First-principles data

HSE06 gives Be1 Cu1 F4 [P2₁/c] an average Be-site bond length (6 nearest neighbors) of 1.814 Å.